Computed values

At the PET-OMAD-S (machine-learned potential) level, monoclinic C8 Mo5 Nb2 Ta1 (#6) shows a Voigt–Reuss–Hill shear modulus of 184.5 GPa, a Hill Young's modulus E$_{H}$ of 460.3 GPa, a max. Γ phonon freq. (computed cell) of 714.1 cm-1, an E$_{mix}$ (ref. Ta$_{3}$NbC$_{4}$ and NbMo$_{3}$C$_{4}$, both Fmm2) of -16.01 meV atom⁻¹, an isotropic Poisson ratio (VRH) of 0.247 and a longitudinal acoustic velocity (polycrystalline average) of 7.708 km s⁻¹.

At the PET-OMat-S (machine-learned potential) level, cubic ordered Ta$_{2.75}$Nb$_{0.25}$Cr (#221) shows a Voigt–Reuss–Hill shear modulus of 31.48 GPa, a Hill Young's modulus E$_{H}$ of 89.52 GPa, a max. Γ phonon freq. (computed cell) of 218.5 cm-1, an E$_{mix}$ (ref. Nb$_{3}$Cr and Ta$_{3}$Cr, both Fm-3m) of -7.567 meV atom⁻¹, an isotropic Poisson ratio (VRH) of 0.422 and a longitudinal acoustic velocity (polycrystalline average) of 4.034 km s⁻¹.

According to PET-MAD-S 1.6 (machine-learned potential), hexagonal Ag1 Al1 Y1 (#189) has a Voigt–Reuss–Hill shear modulus of 39.68 GPa, a Hill Young's modulus E$_{H}$ of 101.2 GPa, an elastic constant C$_{11}$ of 120.0 GPa, an elastic constant C$_{12}$ of 40.71 GPa, an elastic constant C$_{13}$ of 60.40 GPa and an elastic constant C$_{33}$ of 110.8 GPa.

At the MACE-MPA-0 (machine-learned potential) level, monoclinic C1 Ge8 Sn1 (#8) shows a Voigt–Reuss–Hill shear modulus of 31.53 GPa, a Hill Young's modulus E$_{H}$ of 81.61 GPa, a max. Γ phonon freq. (computed cell) of 469.3 cm-1, an isotropic Poisson ratio (VRH) of 0.294, an empirical Vickers hardness estimate of 4.761 GPa and a longitudinal acoustic velocity (polycrystalline average) of 4.470 km s⁻¹.

According to EAM (force field), monoclinic Co2 Fe4 Ti7 (#12) has a Voigt–Reuss–Hill shear modulus of 55.01 GPa, a Hill Young's modulus E$_{H}$ of 146.5 GPa, a max. Γ phonon freq. (computed cell) of 382.1 cm-1, an E$_{mix}$ (ref. Ti$_{7}$Co$_{6}$ and Ti$_{7}$Fe$_{6}$, both R-3m) of -3.100 meV atom⁻¹, an isotropic Poisson ratio (VRH) of 0.331 and a longitudinal acoustic velocity (polycrystalline average) of 6.030 km s⁻¹.

According to r²SCAN+D3(BJ), orthorhombic Br1 Ca4 Cl3 F2 H2 (#42) has a Voigt–Reuss–Hill shear modulus of 26.25 GPa, a Hill Young's modulus E$_{H}$ of 65.82 GPa, an E$_{mix}$ (ref. Ca$_{2}$HFBr$_{2}$ and Ca$_{2}$HFCl$_{2}$, both P-4m2) of 7.485 meV atom⁻¹ and an isotropic Poisson ratio (VRH) of 0.254.

According to PET-MAD-S 1.6 (machine-learned potential), monoclinic Al6 Pd5 (#12) has a Voigt–Reuss–Hill shear modulus of 62.91 GPa, a Hill Young's modulus E$_{H}$ of 163.7 GPa, an isotropic Poisson ratio (VRH) of 0.301, a longitudinal acoustic velocity (polycrystalline average) of 5.619 km s⁻¹, a shear sound speed (polycrystalline) of 2.998 km s⁻¹ and an elastic Debye temperature θ$_{D}$ of 404.6 K.

According to PET-OMAD-S (machine-learned potential), rhombohedral In2 N1 Ti2 (#166) has a Voigt–Reuss–Hill shear modulus of 71.85 GPa, a Hill Young's modulus E$_{H}$ of 177.5 GPa, an elastic constant C$_{11}$ of 199.5 GPa, an elastic constant C$_{12}$ of 54.17 GPa, an elastic constant C$_{13}$ of 67.01 GPa and an elastic constant C$_{33}$ of 235.3 GPa.